Nickel incorporated on the cobalt sublattice (NiCo) (site 7 of 7) in Cu3Co7 (space group P3m1) (14.3% Ni-doped) was studied in r2SCAN, where its density of states N(E) averaged over approximately E_F ± 0.4 eV equals 0.666 states/eV per atom, its spin polarisation in the vicinity of the Fermi level equals -59.13 %, its net spin magnetisation per cell equals 11.01 μB and its maximum spin magnetic moment on a single atom equals 1.848 μB.